Calculated properties

Calculations on the etch step (*Ge)(*GeH)Ge(OH)2 + H2O(g) + H2O(g) → (*GeH)Ge(OH)3 + *GeH + H2O(g) (H2O breaking the Ge-Ge back bond, with a second H2O as the proton's relay; once the site has reacted with 1 H2O) on Ge(110), with one H on each top Ge atom (1.36 nm² cell) with transition-state theory on RPBE//r²SCAN+rVV10 (remark: r2SCAN+rVV10 missed its lab check on barriers) yield a log₁₀[k(25 °C)/s⁻¹] for reaction from the adsorbed complex of 2.0 and a log₁₀[k(250 °C)/s⁻¹] for reaction from the adsorbed complex of 6.6.
Calculations on the reaction O-Co(C5H5)* + HCOOH → O-Co(O2CH)* + CpH (co-reactant's ligand exchange; following O-H* + CoCp2 → O-Co(C5H5)* + CpH; the grafted Co is bonded to one O and one OH of the surface) on α-cristobalite SiO2(101) with 4.9 Q3 silanols (single Si-OH) per nm² (1.63 nm² cell) with transition-state theory on rev-vdW-DF2//r²SCAN+rVV10 (remark: r2SCAN+rVV10 missed its lab check on barriers; a lower path may exist; a spin crossing wasn't calculated; its electronic state is in doubt; the products lie above the transition state; the reference surface isn't in its lowest form) yield a lg(k/s⁻¹), adsorbed state → TS, at 400 °C of 5.7.
Calculations on the reaction N-SiI3* + NH3 → N-SiI2(NH2)* + HI (co-reactant's ligand exchange; following N-H* + SiI4 → N-SiI3* + HI; the grafted Si is bonded to one NH of the surface) on β-Si3N4(0001) with 6.0 NH2 and 6.0 NH per nm² (1.50 nm² cell) with transition-state theory on HSE06-D3(BJ)//r²SCAN+rVV10 with a CCSD(T) cluster correction (remark: r2SCAN+rVV10 missed its lab check on barriers) yield a log10(kf/s⁻¹) at 300 °C starting from the adsorbed pre-reaction complex of 8.0 and a log10(kf/s⁻¹) at 400 °C starting from the adsorbed pre-reaction complex of 8.8.